First-principles data

With r2SCAN+rVV10, we obtain for HgCsAsS3 in P21/c, monoclinic an average Bader charge of Cs of 0.84 e, an average Bader charge of Hg of 0.54 e, an average Bader charge of As of 0.79 e and an average Bader charge of S of -0.72 e.
With r2SCAN, we obtain for Gd2Te4O11 in C2/c, monoclinic an average Bader charge of Gd of 2.27 e, an average Bader charge of Te of 2.35 e and an average Bader charge of O of -1.27 e.
With r2SCAN+rVV10, we obtain for AgK2Br3 in Pnma, orthorhombic an average Bader charge of K of 0.85 e, an average Bader charge of Ag of 0.43 e and an average Bader charge of Br of -0.71 e.
With r2SCAN+rVV10, we obtain for Bi11Sb in Cm, monoclinic an average Bader charge of Bi of 0.02 e and an average Bader charge of Sb of -0.17 e.
With r2SCAN, we obtain for RbHSO4 in Pc, monoclinic an average Bader charge of Rb of 0.92 e, an average Bader charge of H of 0.67 e, an average Bader charge of S of 4.04 e and an average Bader charge of O of -1.41 e.
Calculations on Ti4AuN3 in P63/mmc, hexagonal with r2SCAN yield an average Bader charge of Au of -1.17 e, an average Bader charge of Ti of 1.69 e and an average Bader charge of N of -1.86 e.
With r2SCAN+rVV10, we obtain for C14H12CoN4 in C2/c, monoclinic an average Bader charge of Co of 1.27 e, an average Bader charge of C of 0.12 e, an average Bader charge of N of -0.86 e and an average Bader charge of H of 0.04 e.
Calculations on VCs2IBr5 in I4mm, tetragonal with r2SCAN+U+rVV10 yield an average Bader charge of Cs of 0.85 e, an average Bader charge of V of 1.72 e, an average Bader charge of I of -0.50 e and an average Bader charge of Br of -0.58 e.
With r2SCAN+rVV10, we obtain for GaBa in R-3m, rhombohedral an average Bader charge of Ba of 0.76 e and an average Bader charge of Ga of -0.76 e.
With r2SCAN, we obtain for AgY2Ge in P21/m, monoclinic an average Bader charge of Y of 1.60 e, an average Bader charge of Ag of -1.37 e and an average Bader charge of Ge of -1.83 e.
Calculations on Au2Zr in P6/mmm, hexagonal with r2SCAN yield an average Bader charge of Zr of 1.53 e and an average Bader charge of Au of -0.76 e.
Calculations on AlTi2V2N3 in P63/mmc with r2SCAN yield an average Bader charge of Al of -0.26 e, an average Bader charge of Ti of 1.82 e, an average Bader charge of V of 1.00 e and an average Bader charge of N of -1.79 e.
With r2SCAN, we obtain for K2IrNH3Cl5 in Pnma, orthorhombic an average Bader charge of K of 0.88 e, an average Bader charge of Ir of 1.08 e, an average Bader charge of N of -1.07 e, an average Bader charge of H of 0.44 e and an average Bader charge of Cl of -0.61 e.
With r2SCAN, we obtain for Rh2ZrGe in Cmcm an average Bader charge of Rh of -0.87 e, an average Bader charge of Zr of 1.73 e and an average Bader charge of Ge of 0.00 e.
Calculations on Mg2ScO5B in Pbam, orthorhombic with r2SCAN yield an average Bader charge of Mg of 1.76 e, an average Bader charge of Sc of 2.08 e, an average Bader charge of B of 2.41 e and an average Bader charge of O of -1.60 e.
Calculations on Pt2YGe in Pnma, orthorhombic with r2SCAN yield an average Bader charge of Y of 1.84 e, an average Bader charge of Pt of -1.04 e and an average Bader charge of Ge of 0.24 e.
With r2SCAN+rVV10, we obtain for LaLi2SbSe4 in Imma, orthorhombic an average Bader charge of Li of 0.91 e, an average Bader charge of La of 1.82 e, an average Bader charge of Sb of 1.04 e and an average Bader charge of Se of -1.17 e.
Calculations on C14H11IN2S in P-1 with r2SCAN+rVV10 yield an average Bader charge of C of 0.11 e, an average Bader charge of H of 0.07 e, an average Bader charge of N of -1.30 e, an average Bader charge of S of 0.14 e and an average Bader charge of I of 0.13 e.
With r2SCAN+rVV10, we obtain for ReKH2Cl8 in P-1, triclinic an average Bader charge of K of 0.90 e, an average Bader charge of Re of 2.00 e, an average Bader charge of H of 0.37 e and an average Bader charge of Cl of -0.45 e.
With r2SCAN, we obtain for hcp Pb in P63/mmc, hexagonal an average Bader charge of Pb of 0.00 e.
Calculations on L10 HgPd with r2SCAN yield an average Bader charge of Pd of -0.10 e and an average Bader charge of Hg of 0.10 e.
Calculations on Co4ScBaP4 in P4/mmm, tetragonal with r2SCAN yield an average Bader charge of Ba of 1.28 e, an average Bader charge of Sc of 1.62 e, an average Bader charge of Co of 0.05 e and an average Bader charge of P of -0.78 e.
Calculations on CsLi6BiO6 in R-3m with r2SCAN yield an average Bader charge of Cs of 0.76 e, an average Bader charge of Li of 0.89 e, an average Bader charge of Bi of 2.50 e and an average Bader charge of O of -1.43 e.
With r2SCAN, we obtain for Y2PSe in I41/amd, tetragonal an average Bader charge of Y of 1.79 e, an average Bader charge of P of -2.03 e and an average Bader charge of Se of -1.54 e.